When tetragonal MnGaGe (P4/nmm) (-0.8% strain applied along the [100] axis) is calculated with BEEF-vdW (remark: doubtful), the volume is 15.4 Å³/atom. When tetragonal Al₄P₃As (P4̄m2) (+0.8% strain applied along the [100] axis) is calculated with PET-OMat-S (machine-learned potential), the energy relative to the unstrained cell is 0.478 meV/atom and the uniaxial stress, positive in tension is 0.910 GPa. We ran PET-OMAD-S (machine-learned potential) on tetragonal TaNb₂Mo₂Rh (I4mm) (P = 4 GPa) and found that its volume is 15.8 Å³/atom. When monoclinic HfVGe₄ (C2/m) is calculated with DFT-LDA, the volume is 15.7 Å³/atom. When tetragonal Ca₄SnTe₅ (I4/mmm) is calculated with r2SCAN meta-GGA, the formation energy is -1.58 eV/atom. We ran r2SCAN+D4 on trigonal InAl₂PBi₂ (P3m1) and found that its density of states within about 0.2 eV of the Fermi level is 0.079 states/eV per atom. When hexagonal TaTiVN₃ (P6̄) is calculated with GGA-PBEsol, the elastic constant C33 is 659.5 GPa, the elastic constant C44 is 153.8 GPa, the Drude plasma energy (mean over directions) is 3.174 eV, the Drude plasma energy (in the basal plane) is 2.778 eV, the Drude plasma energy (along c) is 3.845 eV and the resistivity times mean free path, ρλ (mean over directions) is 21.08 10⁻¹⁶ Ω m². When rhombohedral LaInS₂ (R3m) is calculated with DFT-LDA, the calculated band gap is 1.47 eV. When monoclinic MoTlOCl₄ (C2) (-1.5% (100) biaxial strain) is calculated with PBEsol+SOC, the largest spin moment on one atom is 0.764 μB and the largest orbital moment on one atom, in size is 0.032 μB. When trigonal ScAlN₂ (P3m1) (+2% (112̄0) biaxial strain) is calculated with PET-MAD-S 1.6 (machine-learned potential), the volume is 12.7 Å³/atom. We ran r2SCAN+D3(BJ)-ATM on tetragonal Zn₂GeSiN₄ (I4̄) and found that its electron effective mass is 0.26 m_e. When orthorhombic Sc₂Ru₂Al (Immm) is calculated with HSE06 hybrid DFT, the calculated band gap is 0.00 eV. When trigonal PdAuSb₂ (P3̄m1) is calculated with GGA-PBEsol, the resistivity times mean free path, ρλ (mean over directions) is 11.69 10⁻¹⁶ Ω m², the resistivity times mean free path, ρλ (in the basal plane) is 10.90 10⁻¹⁶ Ω m², the resistivity times mean free path, ρλ (along c) is 13.66 10⁻¹⁶ Ω m², the Poisson's ratio (Hill average) is 0.410, the longitudinal speed of sound in a polycrystal is 3.585 km/s and the transverse speed of sound in a polycrystal is 1.400 km/s. When Si3GeSn2 (I-4m2) is calculated with DFT-LDA, the bulk modulus is 71 GPa. We ran r2SCAN meta-GGA on hexagonal TiCoGe (P6̄2m) (+2.4% (0001) biaxial strain) (remark: doubtful: the cells may be in different spin or electronic states, so their differences needn't come from the stated change) and found that its magnetic moment is 0.41 μB/atom. We ran PET-OMat-S+D3(BJ) (machine-learned potential) on Mg6SSe5 (C2/m) and found that its shear modulus (Hill average) is 47.89 GPa, its Young's modulus (Hill average) is 116.3 GPa, its Poisson's ratio (Hill average) is 0.214, its longitudinal speed of sound in a polycrystal is 5.685 km/s, its transverse speed of sound in a polycrystal is 3.429 km/s and its elastic Debye temperature is 419.6 K. We ran PET-OMat-S (machine-learned potential) on tetragonal RuRh₂In₂Ga (I4/mmm) and found that its shear modulus (Hill average) is 59.44 GPa, its Young's modulus (Hill average) is 158.5 GPa, its highest zone-centre vibration of the computed cell is 218.9 cm⁻¹, its energy of mixing from RuRh2Ga3 and RuRh2In3 in the P4/mmm structure is 36.82 meV/atom, its Poisson's ratio (Hill average) is 0.333 and its longitudinal speed of sound in a polycrystal is 4.758 km/s. We ran r2SCAN+D3(BJ) on 1T-hafnium(IV) sulfide (+3% strain applied along the [11̄00] axis) and found that its energy relative to the unstrained cell is 8.624 meV/atom and its uniaxial stress, positive in tension is 4.219 GPa. When tetragonal ZrIn₃ (I4/mmm) (+1.2% (001) biaxial strain) is calculated with PET-MAD-S 1.6 (machine-learned potential), the volume is 22.5 Å³/atom. We ran r2SCAN meta-GGA on trigonal Al₂PSb (P3m1) (-1.5% strain applied along the [112̄0] axis) and found that its mean transverse strain is 0.341 %. We ran DD-r2SCANH on wurtzite gallium mononitride (-1% (101̄0) biaxial strain) and found that its calculated smallest direct gap is 3.636 eV. In experiments on unstrained GaN (hexagonal, P63mc), the band gap is 3.4 eV. When tetragonal ScNb₂Si₂ (P4/mbm) is calculated with r2SCAN+SOC, the density of states within about 0.2 eV of the Fermi level is 0.422 states/eV per atom. When CaLaZn4 (F-43m) is calculated with r2SCAN meta-GGA, the density of states within about 0.2 eV of the Fermi level is 0.485 states/eV per atom, the Drude plasma energy (mean over directions) is 4.268 eV and the resistivity times mean free path, ρλ (mean over directions) is 16.06 10⁻¹⁶ Ω m². We ran r2SCAN+D4 on triclinic CuC₂N₂Te₂ (P1̄) and found that its density of states within about 0.2 eV of the Fermi level is 0.113 states/eV per atom.